Simulation summary

When a P atom (bonded to 3 H, and to Ga of the surface) of intact adsorbed PH3 on clean (10-10)-oriented GaN surface (at a coverage of 1.01/nm²) is calculated with r2SCAN ΔSCF on r2SCAN+rVV10 geometries (remark: not checked against measurements), the core-level P 2p3/2 binding-energy shift (relative to P bonded to 3 H in gaseous PH3) is -0.20 eV, the initial-state part of the P 2p3/2 shift (relative to P bonded to 3 H in gaseous PH3) is 1.96 eV and the final-state (screening) part of the P 2p3/2 shift (relative to P bonded to 3 H in gaseous PH3) is -2.16 eV.

When a P atom (bonded to 3 O and C) of intact adsorbed BuPO3H2 on adsorbate-free Ru(0001) (at a coverage of 0.63/nm²) is calculated with RPBE ΔSCF on r2SCAN+rVV10 geometries (remark: not checked against measurements), the core-level P 2p3/2 binding-energy shift (relative to P bonded to 3 O and C in gaseous BuPO3H2, after adding the adsorbate-free surface's work function) is -0.42 eV.

When a P atom (bonded to 3 H, and to Si of the surface) of intact adsorbed PH3 on buckled-dimer Si0.5Ge0.5(100)p(2×2) surface without adsorbates (at a coverage of 0.82/nm²) is calculated with r2SCAN ΔSCF on r2SCAN+rVV10 geometries (remark: not checked against measurements; one random arrangement of the alloy), the core-level P 2p3/2 binding-energy shift (relative to P bonded to 3 H in gaseous PH3) is -0.23 eV, the initial-state part of the P 2p3/2 shift (relative to P bonded to 3 H in gaseous PH3) is 2.67 eV and the final-state (screening) part of the P 2p3/2 shift (relative to P bonded to 3 H in gaseous PH3) is -2.90 eV.

We ran HSE06 ΔSCF on r2SCAN+rVV10 geometries on a P atom (bonded to 3 H, and to Ga of the surface) of intact adsorbed PH3 on clean (110)-oriented In0.5Ga0.5As surface (at a coverage of 0.69/nm²) (remark: not checked against measurements; the alloy is an ordered stand-in) and found that its core-level P 2p3/2 binding-energy shift (relative to P bonded to 3 H in gaseous PH3) is -0.78 eV.